Simulation summary

Ti2WMoTe8 [Pmm2], neutral Li interstitial defect (Li_i), 24-site supercell, all Δμ = 0 relative to the elemental phases by r2SCAN+rVV10 → formation enthalpy -1.4 eV
Zn6S5Se [Pm], neutral S vacancy (site 4 of 5), 24-atom cell, from the pure elements by mBEEF (remark: doubtful: it includes the strain energy of another functional's geometry) → formation enthalpy 4.1 eV
Ga7As5Sb2 [Cm], neutral vacant Sb site (Va_Sb) (site 2 of 2), 42-site supercell, all Δμ = 0 relative to the elemental phases by r2SCAN+rVV10 (remark: doubtful: it includes the strain energy of another functional's geometry) → formation enthalpy 2.7 eV
La3CoAl3Sn2 [P31m], neutral antisite Sn on the Al sublattice (Sn_Al), 27-site supercell, all Δμ = 0 relative to the elemental phases by r2SCAN → formation enthalpy -0.3 eV
ZnP2O4H4 [Pmma], neutral P self-interstitial (P_i), 44-site supercell, all Δμ = 0 relative to the elemental phases by HSE06+D3(BJ) (remark: doubtful: it includes the strain energy of another functional's geometry) → formation enthalpy 1.6 eV
CaPt4Ag [F-43m], neutral Pt vacancy, 24-atom cell, from the pure elements by PBEsol → formation enthalpy 1.9 eV
BaPbSn2O6 [Pmm2], neutral vacant O site (Va_O) (site 4 of 4), 40-site supercell, all Δμ = 0 relative to the elemental phases by HSE06 (remark: doubtful: it includes the strain energy of another functional's geometry) → formation enthalpy 4.3 eV
Ta3VN4 [P-6m2], neutral vacant vanadium site (Va_V), 32-site supercell, all Δμ = 0 relative to the elemental phases by PET-OMat-S (machine-learned potential) → formation enthalpy 3.2 eV
Ge2Bi2STe4 [R3m], neutral S-on-Te antisite (next to 3 Bi), 36-atom cell, from the pure elements by HSE06 (remark: doubtful: it includes the strain energy of another functional's geometry) → formation enthalpy 0.0 eV
Ta2TiO6 [P4_2/mnm], neutral vacant Ta site (Va_Ta), 36-site supercell, all Δμ = 0 relative to the elemental phases by PBEsol (remark: doubtful) → formation enthalpy 1.3 eV
ZrWO4 [I4_1/amd], neutral antisite Zr on the W sublattice (Zr_W), 24-site supercell, all Δμ = 0 relative to the elemental phases by PBEsol → formation enthalpy -5.8 eV
LaYPd2 [P4/mmm], neutral vacant La site (Va_La), 32-site supercell, all Δμ = 0 relative to the elemental phases by r2SCAN (remark: doubtful) → formation enthalpy 1.1 eV
Ga6Al2P3As5 [Pm], neutral As vacancy (site 1 of 5), 32-atom cell, from the pure elements by LDA (remark: doubtful: it includes the strain energy of another functional's geometry) → formation enthalpy 3.3 eV
Pb3S2Te [P-1], neutral vacant Te site (Va_Te), 24-site supercell, all Δμ = 0 relative to the elemental phases by r2SCAN → formation enthalpy 2.0 eV
TlHgInCl6 [P312], neutral Li interstitial defect (Li_i), 27-site supercell, all Δμ = 0 relative to the elemental phases by PBEsol → formation enthalpy -1.3 eV
Sc4IrPt2Zn [R-3m], neutral vacant Zn site (Va_Zn), 32-site supercell, all Δμ = 0 relative to the elemental phases by vdW-DF3-opt2 (remark: doubtful: it includes the strain energy of another functional's geometry) → formation enthalpy 0.7 eV
Hf4S3Se3Te2 [P1], neutral vacant S site (Va_S) (site 3 of 3), 24-site supercell, all Δμ = 0 relative to the elemental phases by HSE06+D3(BJ) (remark: doubtful: it includes the strain energy of another functional's geometry) → formation enthalpy 5.1 eV
Pd3In [P6_3/mmc], neutral antisite In on the Pd sublattice (In_Pd), Pd-rich case, periodic cell with 24 atoms by PET-OMat-S (machine-learned potential) → formation enthalpy 1.5 eV
NbNi2Al3 [P4/mmm], neutral vacant Al site (Va_Al) (4-fold site), 24-site supercell, all Δμ = 0 relative to the elemental phases by TM (remark: doubtful: it includes the strain energy of another functional's geometry) → formation enthalpy 3.2 eV
CaCu11Si [P-1], neutral Cu vacancy (next to 1 Ca, 12 Cu and 1 Si), 26-atom cell, from the pure elements by PBEsol → formation enthalpy 1.0 eV
NiAl5 [I4/mcm], neutral antisite Al on the Ni sublattice (Al_Ni), Ni-rich case, periodic cell with 48 atoms by r2SCAN (remark: doubtful) → formation enthalpy 3.2 eV
Mn2Fe9Co5 [P4/mmm], neutral Co vacancy (site 3 of 3), 32-atom cell, from the pure elements by r2SCAN → formation enthalpy 2.1 eV
Ti5In [P-62m], neutral vacant Ti site (Va_Ti) (next to 2 In and 10 Ti), In-rich case, periodic cell with 36 atoms by PBEsol → formation enthalpy 1.9 eV
Zr6RhSb2 [P31m], neutral vacant Zr site (Va_Zr) (13-fold site), 27-site supercell, all Δμ = 0 relative to the elemental phases by PET-OMat-S (machine-learned potential) → formation enthalpy 2.5 eV
W2TiMoSi4 [Pmm2], neutral vacant Ti site (Va_Ti) (next to 6 Si, 2 Ti and 4 W), 32-site supercell, all Δμ = 0 relative to the elemental phases by PBEsol → formation enthalpy 2.3 eV
MgHfO3 [R-3], neutral antisite Hf on the Mg sublattice (Hf_Mg), 40-site supercell, all Δμ = 0 relative to the elemental phases by HSE06 (remark: doubtful: it includes the strain energy of another functional's geometry) → formation enthalpy 2.6 eV
ThS2 [Fm-3m], neutral Th interstitial, 48-atom cell, S-rich by LDA (remark: doubtful: it includes the strain energy of another functional's geometry) → formation enthalpy 5.0 eV
TiNb3C3 [R3m], neutral C vacancy (site 2 of 3), 28-atom cell, from the pure elements by r2SCAN → formation enthalpy 1.8 eV
Al2Se5 [C2/m], neutral vacant Al site (Va_Al), Se-rich case, periodic cell with 42 atoms by SCAN+rVV10 (remark: doubtful: it includes the strain energy of another functional's geometry) → formation enthalpy 2.2 eV
Ba8AuAg3 [R-3m], neutral vacant Ba site (Va_Ba) (next to 3 Ag), 24-site supercell, all Δμ = 0 relative to the elemental phases by mBEEF (remark: doubtful: it includes the strain energy of another functional's geometry) → formation enthalpy 1.3 eV
Ba3Sr2Al5Sn [P-6m2], neutral Sn-on-Al antisite (4-fold site), 33-atom cell, from the pure elements by HSE06 (remark: doubtful: it includes the strain energy of another functional's geometry) → formation enthalpy -0.4 eV
Ti4NbMo3C4 [R3m], neutral vacant C site (Va_C) (next to 2 Mo, 1 Nb and 3 Ti), 24-site supercell, all Δμ = 0 relative to the elemental phases by r2SCAN+SOC (remark: doubtful: it includes the strain energy of another functional's geometry) → formation enthalpy 2.1 eV